First-principles data

Calculations on Nb₂InC MAX phase (space group #194) with DFT-LDA (remark: doubtful: it includes the strain energy of another functional's geometry) yield an E_f of -0.5 eV atom⁻¹.